Computed values

ordered Ga<sub>0.5</sub>Al<sub>0.5</sub>P (P-4m2); GGA-PBEsol; stiffness matrix element C33 131.2 GPa; stiffness matrix element C44 62.85 GPa
Ge9Si5 (R3m); GFN1-xTB (tight binding); stiffness matrix element C33 134.3 GPa; stiffness matrix element C44 33.87 GPa; ν (Hill average) 0.281; empirical Vickers hardness estimate 5.692 GPa; v<sub>L</sub> (polycrystal) 5.558 km/s; S-wave velocity of the polycrystalline material 3.066 km/s
HfSnTe4 (P-3m1); r2SCAN+rVV10; stiffness matrix element C33 26.84 GPa; stiffness matrix element C44 7.65 GPa; ν (Hill average) 0.267
InO<sub>6</sub>SbSr<sub>2</sub> (P4/mmm), keeping the Ba<sub>2</sub>InSbO<sub>6</sub> lattice; r²SCAN; stiffness matrix element C33 199.0 GPa; stiffness matrix element C44 35.90 GPa; ν (Hill average) 0.278
Ge2ZrSnO6 (P4/mmm); GGA-PBE; stiffness matrix element C33 287.3 GPa; stiffness matrix element C44 51.45 GPa
wurtzite ClCu (P6<sub>3</sub>mc); GGA-PBEsol (remark: doubtful); stiffness matrix element C33 94.34 GPa
CdCl2 (R-3m); r2SCAN+D3(BJ)-ATM; stiffness matrix element C33 20.67 GPa; stiffness matrix element C44 6.05 GPa; ν (Hill average) 0.286
C3Si (P-4m2); LDA; stiffness matrix element C33 710.7 GPa; stiffness matrix element C44 331.6 GPa; ν (Hill average) 0.141; empirical Vickers hardness estimate 42.91 GPa; v<sub>L</sub> (polycrystal) 14.07 km/s; S-wave velocity of the polycrystalline material 9.095 km/s
MoSe<sub>4</sub>Sn (P-6m2); optB88-vdW; stiffness matrix element C33 40.68 GPa; stiffness matrix element C44 3.67 GPa; ν (Hill average) 0.340
B<sub>4</sub>NbZr (P6/mmm); r²SCAN; stiffness matrix element C33 455.7 GPa; stiffness matrix element C44 251.2 GPa; ν (Hill average) 0.166; v<sub>L</sub> (polycrystal) 9.434 km/s; S-wave velocity of the polycrystalline material 5.971 km/s; elastic-constant Debye temperature T<sub>D</sub> 916.2 K
Ag2InGaTe4 (I-4); GGA-PBEsol; stiffness matrix element C33 59.00 GPa; stiffness matrix element C44 22.21 GPa; ν (Hill average) 0.345; v<sub>L</sub> (polycrystal) 3.368 km/s; S-wave velocity of the polycrystalline material 1.639 km/s; elastic-constant Debye temperature T<sub>D</sub> 173.8 K
BaLi<sub>2</sub>Se<sub>2</sub> (I4/mmm); GGA-PBEsol; stiffness matrix element C33 71.73 GPa; stiffness matrix element C44 21.74 GPa; ν (Hill average) 0.248; v<sub>L</sub> (polycrystal) 4.013 km/s; S-wave velocity of the polycrystalline material 2.323 km/s; elastic-constant Debye temperature T<sub>D</sub> 272.9 K